DFT results

[rev-vdW-DF2] the reaction Ta(N(CH3)2)2(NH)* → Ta(HN(CH3)2)(N(CH3)2)N* on N-terminated ε-TaN(10-11): N-H separation at the saddle point for the dissociating bond = 1.29 angstrom, forming N-H bond distance at the TS = 1.37 angstrom, TS imaginary mode frequency with a frozen slab (absolute value) = 1415 cm^-1, net Bader charge on the adsorbate in the activated complex = -0.18 e, zero-point energy correction to the forward activation energy = -0.11 eV